First-principles data

Formula  Symmetry  System  Method  Result
Cr4Al  I4/mmm, tetragonal  -  DFT-r2SCAN  largest site-resolved magnetic moment 2.55 Bohr magnetons; μ_0M_s 0.00 T; magnitude of the spin polarisation P at the Fermi energy 0.00 %
NbW8  I4/mmm, tetragonal  (211) surface  DFT-r2SCAN  E_surf 3.7 J/m^2
BaNi2Ge  Pmmn  -  DFT-r2SCAN  ρ_calc 6.63 g/cm3; E_hull (compound itself excluded from the hull) 19 meV atom⁻¹; cohesive energy (E_coh) 4.20 eV atom⁻¹; DOS at the Fermi level 0.45 per eV per atom
SrBi2O6  P-31m, trigonal  -  r2SCAN, at 0 K, by one route  spontaneous polarization 0 μC/cm²
Sr16Cr7RhSb8O48  I4/m, tetragonal  -  r2SCAN+U  largest site-resolved magnetic moment 2.43 Bohr magnetons; μ_0M_s 0.04 T; ferromagnetic stabilization energy relative to the lowest competing magnetic order -2 meV per magnetic atom
Sc2In4O9  P-3c1, trigonal  -  DFT-HSE06  HSE06 main Raman peak position in the region above 50 cm⁻¹ 385 cm⁻¹; dS/dΩ of the strongest Raman line with ω > 50 cm⁻¹ (HSE06) 72.1 10⁻⁹ per cm and steradian; total Raman scattering efficiency above 50 cm⁻¹ (HSE06, LO modes excluded) 224.9 10⁻⁹ per cm and steradian; integrated intensity of the strongest Raman mode normalized to the total spectral area, calculated with HSE06 32 %; highest Γ-point phonon frequency without LO–TO splitting (HSE06) 652 cm⁻¹
ErLu2Fe9  R-3m, rhombohedral  (01-18) surface  DFT-r2SCAN  E_surf 1.9 J/m^2
BiCdSe2Br  Pnma  (101) surface  HSE06, as a correction to r2SCAN+rVV10  ionisation potential at the HSE06 level 6.49 eV; depth of the HSE06 conduction band minimum below the vacuum level 4.29 eV
Ba3Ta5O15  P4/mbm, tetragonal  -  DFT-HSE06  mean atomic volume 14 Å³ per atom
Ti3AlB4  P-6m2, hexagonal  -  r2SCAN+rVV10  mean atomic volume 11 Å³ per atom
TaPd15Se32  P1, triclinic  -  DFT-r2SCAN  mean atomic volume 21 Å³ per atom
PbGeF6  P21/c, monoclinic  NSP calculation  PBE0  mean atomic volume 16 Å³ per atom